At the r2SCAN level, Oᵢ diffusion in Ta₅N₆ (P6₃/mcm) (at the highest saddle for diffusion along [001], O next to 1 N and 2 Ta) (remark: the real crystal is probably full of vacancies, unlike this ideal one) shows a Bader charge of O of -0.96 e and a Bader volume of O of 9.3 Å³.